Calculated properties

Sr₂PdPt₄Ga₃ (P4̄m2) by r2SCAN -> unscreened free-carrier plasma energy ħω_p 3.33 eV, smallest principal Drude plasma energy ħω_p 3.12 eV, lowest plasmon energy 13.00 eV, −ε1/ε2 at 633 nm 0.35, fraction of incident sunlight absorbed by an opaque specimen 39 %, light transmittance τv of a 10 nm layer 32 %
ordered LaMg₀.₅Zn₁.₅Ge₂ (P4̄m2) by r2SCAN -> unscreened free-carrier plasma energy ħω_p 3.96 eV, smallest principal Drude plasma energy ħω_p 2.01 eV, lowest plasmon energy 14.01 eV, fraction of incident sunlight absorbed by an opaque specimen 42 %, light transmittance τv of a 10 nm layer 18 %, width of the hyperbolic region 0.00 eV